DFT results

When the (210) NaCl-type SnSb surface is calculated with r2SCAN meta-GGA, the workfunction is 4.42 eV.